DFT results

Crystal; Symmetry; Case; Functional; Volume [Å3/atom]
KNbS3; R-3; -; MACE-MPA-0 (machine-learned potential); 27
In3NAs2; P3m1; -; DFT-PBEsol; 24
NaGeP; P3m1; -; PET-MAD-S 1.6+D3(BJ) (machine-learned potential); 21
NaAg4Br5; I4/mmm; biaxial ε_∥ = +1.6%, (001) plane; DFT-PBEsol; 24